formula & space group & system & functional & remark & result \\
\hline
monoclinic RhBi$_2$ & - & (1 0 0) facet, outermost layer Bi, subsurface Rh & r2SCAN meta-GGA & - & surface relaxation Δz of the outer Bi atoms (relative to the slab center, outward positive) -0.10 Å \\
Sc5HfN4 & C2/m & - & r2SCAN meta-GGA & - & theoretical electronic band gap 0.00 eV \\
Ca3MgO4 & Cmmm & La on Ca's site, site 2a at 0 0 0, in the growth that favours it most & r2SCAN with HSE06 band edges & further charges may be stable & defect formation energy E^f for a mid-gap Fermi level -0.57 eV \\
beta-Ga2O3 & C2/m & (20-1) surface, ending in half a plane of Ga over 2 O & r2SCAN meta-GGA & - & surface energy per unit area 0.96 J/m^2 \\